Calculated properties

Heusler Pd<sub>2</sub>TiAl (space group Fm-3m) by r²SCAN -> bulk modulus 172 GPa
CuGa<sub>3</sub>As<sub>2</sub>Te<sub>2</sub>(001) (space group P-4m2) by RPBE -> adsorption energy of H by RPBE 1.20 eV
Zr2TiAl3 (space group P63/mmc) by r²SCAN -> largest atomic moment 0.55 μB, magnetisation 0.09 T, size of the spin polarisation at Fermi level 31 %, lead of parallel spins over the best other order 8 meV per magnetic atom
quaternary Heusler TiFeCoAl by r²SCAN -> shear modulus 149 GPa, Young's modulus 361 GPa